Calculated properties

| Compound | Symmetry | Case | Theory | Remark | Result |
|---|---|---|---|---|---|
| GaAlP2 | R3m | - | r²SCAN | - | volume 20.4 Å³/atom |
| Cu₂AgSn₂ | P3̄m1, No. 164 | - | PET-OMAD-S (machine-learned potential) | without LO-TO splitting | highest zone-center phonon frequency 168 cm-1 |
| BaPbCdO2Br2 | Cm | - | r²SCAN | doubtful: two programs disagree under PBEsol | mean distance from the Cd site to its 2 nearest neighbours 2.087 Å |
| CsTlGeCl₅Br | Imm2, No. 44 | - | DD-RSH-CAM | - | computed smallest direct gap 4.428 eV |
| ordered Ta₀.₅Nb₀.₅Ru₂Ir | I4/mmm, No. 139 | - | r²SCAN | without LO-TO splitting | highest zone-center phonon frequency 238 cm-1 |
| Mg₂Cd₂Zn₂SeS₅ | P1, No. 1 | - | HSE | - | bulk modulus 62 GPa |
| Cu2HgSnS4 | I-42m | +2% uniaxial strain along [110] | r²SCAN | - | volume 21.5 Å³/atom |
| Ti3Ni2Au3 | P-62m | - | MACE-MPA-0 (machine-learned potential) | - | formation energy -0.44 eV/atom |
| AlIn₃AsBi₃ | Pmm2, No. 25 | - | SevenNet-l3i5 (machine-learned potential) | - | volume 35.7 Å³/atom |
| HfSe₂BrCl | P1, No. 1 | - | DFT-LDA | - | formation energy -1.41 eV/atom |
| MgCo | P4/mmm | - | r²SCAN | - | lowest optical phonon at the zone centre (negative if imaginary) 246.7 cm⁻¹ |
| K₂HSCl | P2₁/m, No. 11 | - | GGA-PBEsol | - | static dielectric constant 6.1 |
| SrAu₅ | P6/mmm, No. 191 | fixed SrPt₅ cell | HSE12 | - | computed band gap 0.00 eV |
| dititanium carbide | P3̄m1, No. 164 | - | HSE | - | lowest optical phonon at the zone centre (negative if imaginary) 264.8 cm⁻¹ |
| KLaHgBr6 | P312 | at 1 GPa | HSE | without LO-TO splitting | highest zone-center phonon frequency 166 cm-1 |
| TiNb₅ | Cmmm, No. 65 | - | HSE03 | - | volume 17.7 Å³/atom |
| Pb4CdSTe4 | R3m | - | PET-OMat-S (machine-learned potential) | - | shear modulus (Hill average) 7.32 GPa; Young's modulus (Hill average) 20.64 GPa; elastic constant C11 49.52 GPa; elastic constant C12 37.76 GPa; elastic constant C13 29.27 GPa; elastic constant C33 50.46 GPa |
| HfW2N2 | Immm | - | r²SCAN+rVV10 | - | density of states within about 0.2 eV of the Fermi level 0.338 states/eV per atom |
| ordered Cd₀.₅Zn₀.₅Te | Pmm2, No. 25 | (001) plane strained biaxially by -1% | PET-OMat-S (machine-learned potential) | without LO-TO splitting | highest zone-center phonon frequency 184 cm-1 |
| Ra₂CdSeO₆ | Fm3̄m, No. 225 | - | GGA-PBEsol | - | volume 14.1 Å³/atom |
| VCrIr₃Mn₃ | P6̄m2, No. 187 | uniaxial [112̄0] strain of +1% | r²SCAN | - | computed band gap 0.00 eV |
| Zr₄C₃N | P4/mmm, No. 123 | - | MS0 | - | volume 12.8 Å³/atom |
| Mg₂TaCu | I4/mmm, No. 139 | - | r²SCAN-L | - | volume 17.1 Å³/atom |
| RuCu | Pmma, No. 51 | - | r²SCAN | doubtful | density of states within about 0.2 eV of the Fermi level 0.897 states/eV per atom; mean Fermi velocity 3.135 10⁵ m/s |